First-principles data

According to RPBE//rev-vdW-DF2, the reaction SiH3CH3* → CH3* + SiH3* on Si-terminated CoSi2(111) precovered with 5.4 CH3 per nm² (1.12 nm² cell) (remark: the surface itself rearranges; the reactant is unbound in this method, so this means little) has an activation barrier from the adsorbed reactant of 2.22 eV.
At the RPBE//rev-vdW-DF2 level, the reaction Al(N(CH3)2)* + H* → Al* + HN(CH3)2* on Al-terminated D023-ZrAl3(110) (remark: the saddle is only one stage's, and another may be higher; DFT didn't follow the whole path) shows an activation barrier from the separately adsorbed reactants of 1.44 eV.